Computed values

Within r²SCAN, barium strontium platinum boride (Ba2SrPt7B2) (R-3m) is found to have a ħω_p of 2.90 eV, a Fermi velocity v_F (rms) of 5.43 ×10⁵ m/s, a ρ_0 × λ of 33.1 ×10⁻¹⁶ Ω m², an ω_p,min of 2.16 eV, a max. plasma freq. of 4.00 eV and a ρ_0λ along the best axis of 19.1 ×10⁻¹⁶ Ω m².

Within r²SCAN, Ca3Zn8Ga3 intermetallic (Immm) is found to have a CIELAB lightness L* of 87, a colour parameter a* of -1, a b* value of 0.00 and a C* value in CIELAB color space of 1.

lanthanum gallium selenide (LaGaSe2) (C2) was studied in r²SCAN+rVV10, where its splitting of the top two valence bands equals 0.21 eV.

MgZr2Pd2 intermetallic (P42/mnm) was studied in r²SCAN, where its G-modulus equals 39.2 GPa, its E-modulus equals 106 GPa, its Poisson ratio (ν) equals 0.36, its theoretical density equals 7.22 g cm⁻³, its K equals 122 GPa and its A^U equals 0.42.

Within r²SCAN+rVV10, Y8BTe4S3 (R-3m) is found to have a DOS at the Fermi level of 0.29 per eV per atom.

Within r²SCAN, TiPdCuSn intermetallic (F-43m) is found to have a number of 3d electrons per titanium atom in filled states of 2.9, a centre of gravity of the occupied Ti 3d states with respect to the Fermi energy of -2.30 eV, a number of 4d electrons per palladium atom in filled states of 9.3, a centre of gravity of the occupied Pd 4d states with respect to the Fermi energy of -4.25 eV, a number of 3d electrons per copper atom in filled states of 9.7 and a centre of gravity of the occupied Cu 3d states with respect to the Fermi energy of -3.84 eV.

SnS2O6F2 (P21/c) was studied in r²SCAN+rVV10, where its conduction-band mass along the layers equals 1.3 mₑ, its electron DOS effective mass equals 1.9 mₑ, its effective conduction band density of states (300 K) equals 6.5e+19 cm^-3, its energy difference between the first and second conduction bands equals 0.00 eV, its hole effective mass m_h* equals 1.8 mₑ and its hole effective mass parallel to the layers equals 1.7 mₑ.

Ti5Sb3Se (P63/mcm) was studied in r²SCAN, where its Ti 3d projected DOS at the Fermi level (states/eV per Ti atom) equals 1.23, its Sb 5s projected DOS at the Fermi level (states/eV per Sb atom) equals 0.018, its Sb 5p projected DOS at the Fermi level (states/eV per Sb atom) equals 0.11 and its Se 4p projected DOS at the Fermi level (states/eV per Se atom) equals 0.14.